With r2SCAN+rVV10, we obtain for InMe3 adsorbed on a free monolayer of MoSe2 (molecular adsorption, coverage 0.66 nm⁻²) a shortest In_ads–Se_surf bond distance of 3.14 Å.